Calculated properties

Task: estimate the LDA on PBEsol geometries result for randomly placed Al vacancies in Ni5Al3 (Cmmm) (6.2 per 100 lattice sites, or 17% of the Al sites).
Answer: density of states at the Fermi level 0.38 states/(eV atom)

Q: What does DFT-r2SCAN give for a free-standing 1.24 nm thick (100) film of CoSi2 (Fm-3m) (9 atomic layers, both faces Si-terminated, with 7.1 Cl atoms/nm² adsorbed in an ordered layer on the top face, 300 K, current along [011]) (remark: not checked against measurements)?
A: The ballistic conductance per width is 12.7 G₀/nm, the ballistic conductance per cross-sectional area is 0.796 ×10¹⁵ S/m², the ratio to the bulk's ballistic conductance per area is 0.997, the ratio to the bulk's conductivity (at the same constant relaxation time) is 0.807 and the ratio to the clean film's ballistic conductance (along the same crystal direction) is 0.956.